GeSe2 (I41/amd) was studied in AM05, where its minimum optical phonon frequency ω_min at the Γ point (imaginary modes negative) equals -37.79 1/cm.